DFT results

Calculations on Se2Te [#5] with vdW-DF yield a calculated minimum direct energy gap of 0.818 eV.
With rSCAN, we obtain for Mg2STe [#156] (ε_biax = +0.75% in the (0001) plane) a calculated minimum direct energy gap of 2.125 eV.
With LDA, we obtain for bismuthinite (Bi2S3) (ε_biax = -0.75% in the (100) plane) a calculated minimum direct energy gap of 1.272 eV. In experiments on Bi2S3 (Pnma), the smallest direct gap is 1.7 eV (electrodeposited film).
With HSEsol, we obtain for Cl2Pb2Te [#164] a calculated minimum direct energy gap of 1.974 eV.